| Formula | Space group | System | Method | Remark | Result |
|---|---|---|---|---|---|
| niobium nitride (NbN) | #225 | under a constant hydrostatic pressure of 8 GPa, in tension along [111], other stresses relaxed, stress and strain counted from the hydrostatic state | r²SCAN | in r2SCAN the structure is unstable, or nearly so, even before it's strained | transverse strain (perpendicular to the load and to [1-10], at 1% tensile strain) -0.4 %; transverse strain (perpendicular to the load and to [1-10], at 2.5% tensile strain) -1.0 %; transverse strain (perpendicular to the load and to [1-10], at 5% tensile strain) -1.9 %; transverse strain (perpendicular to the load and to [1-10], at 7.5% tensile strain) -2.8 %; transverse strain (perpendicular to the load and to [1-10], at 10% tensile strain) -3.7 %; transverse strain (perpendicular to the load and to [1-10], at 10.6% tensile strain) -4.0 % |
| titanium nitride (TiN) | #225 | ordered substitutional alloy with Cl occupying 1/8 of the N sites, neutral Ti8N7Cl cell of symmetry Fm-3m, in tension along [100], other stresses relaxed | r²SCAN | - | transverse strain (along [010], at 15% tensile strain) -2.3 %; transverse strain (along [010], at 17.5% tensile strain) -2.6 %; transverse strain (along [010], at 20% tensile strain) -2.8 %; transverse strain (along [010], at 22.5% tensile strain) -3.1 % |